{"compound": "[In(OH)4]⁻ in aqueous solution", "system": "tetrahedral configuration, multiplicity 1", "method": "B3LYP-D4/C-PCM with no outer waters", "d_min(In–OH) [Å]": 2.077, "In–OH bond length (max) [Å]": 2.085}